First-principles data

formula; symmetry; case; method; cell volume per atom [A^3/atom]
BaPbPI; Pmm2; -; DFT (PBEsol); 45.5
GaBCO; P3m1; P = 10 GPa; DFT (PBEsol); 8.5